Simulation summary

Task: estimate the LAK + Landauer transport result for the L12 Al3Sc(111) / about 10 Å of melt-quenched TaN / L12 Al3Sc(111) junction (lowest-energy of 3 small structures, listed bottom→top, close-packed directions aligned, lower and upper leads twinned) (remark: the same calculation in r2SCAN missed its lab check on sharp joins of pure metals; a learned potential made the glass; the film has reacted with the leads).
Answer: Sharvin-corrected specific resistance 7.15 fΩ m², 1 − T̄ (T̄ = mean electron transmission probability) 79.4 % and Landauer conductance per unit cross-sectional area 0.1111 ×10¹⁵ S/m²

Task: estimate the r2SCAN + Landauer transport result for the [1-10] symmetric tilt grain boundary Σ17(223) of fcc aluminum (remark: this method missed its lab check).
Answer: Sharvin-corrected specific resistance 0.355 fΩ m², 1 − T̄ (T̄ = mean electron transmission probability) 33.2 % and Landauer conductance per unit cross-sectional area 0.9354 ×10¹⁵ S/m²